Experimentally, TiO2 (tetragonal) has a bulk modulus of 210.6 GPa (single crystal, 293 K, Reuss value from single-crystal elastic constants). We ran the RPA on the bulk modulus (on r2SCAN's orbitals) on brookite titania and found that its B_0 (RPA) is 231 GPa.
We ran r2SCAN on ThCo2 in I41/amd and found that its volume is 18.6 Å³/atom.
We ran r2SCAN on Ca₇Co₄LaN₈Ni₄ in Pmm2, #25 and found that its ΔE_f is -0.76 eV/atom.
When TiMo3B8 in P6/mmm is calculated with r2SCAN, the B_0 is 301 GPa.
When Ba₃La₂Sb₄ in P2₁/c, #14 is calculated with r2SCAN, the ΔE_f is -1.39 eV/atom.
When Be₆Cr₂FeNb₄ in R-3m, #166 is calculated with r2SCAN, the ΔE_f is -0.05 eV/atom.
When VCu3P2 in P42/mcm is calculated with r2SCAN+rVV10, the ρ_calc is 6.13 g cm⁻³, the decomposition energy (negative if stable) is 113 meV/atom, the cohesive energy is 4.33 eV/atom and the Fermi-level density of states is 0.29 per eV per atom.
We ran r2SCAN on Mn₂W in P6₃/mmc, #194 and found that its rigidity modulus is 121 GPa and its Young modulus is 289 GPa.
In experiments on BaSe (B1, Fm-3m), the density is 5.02 g/cm³. In experiments on BaSe (Fm-3m), the cohesive energy is 800 kJ/mol, or 4.15 eV per atom (heats of formation). We ran r2SCAN+rVV10 on barium monoselenide (BaSe) in Immm, #71 and found that its ρ_calc is 5.54 g cm⁻³, its decomposition energy (negative if stable) is 142 meV/atom and its cohesive energy is 4.72 eV/atom.
We ran a learned potential, on a structure that the potential relaxed and DFT didn't on Ni₂Pd₉Se₂Zn in P4/mmm, #123 and found that its MLIP-relaxed volume (no DFT relaxation) is 14.92 Å³/atom, its MLIP formation energy (MLIP-relaxed structure, no DFT relaxation) is -0.220 eV/atom and its ΔE_MLIP vs. competing phases (MLIP-relaxed, not DFT-relaxed) is 47 meV/atom.
When GeY₇ in C2/m, #12 is calculated with r2SCAN, the volume is 31.4 Å³/atom.
When FeNiTi₂ in Fm-3m, #225 is calculated with r2SCAN, the B_0 is 151 GPa.